GaInNAs in R3m, no. 160
functional: PET-OMat-S (machine-learned potential)
K_0: 72 GPa